Simulation summary

orthorhombic Nb$_2$Si$_4$TaTi (space group #25), -2% axial strain in the [100] direction by PBEsol -> theoretical band gap 0.00 eV
rhombohedral Co$_7$NiSi$_8$ (space group #146), biaxial ε$_∥$ = -1.5%, (0001) plane by PBEsol -> V/N 10.4 A^3/atom
rhombohedral HfN$_5$Nb$_2$V$_2$ (space group #160) by r2SCAN -> ΔE$_f$ -1.30 eV atom⁻¹
K5PS4Cl2 (space group Amm2) by PBEsol -> static dielectric constant 6.3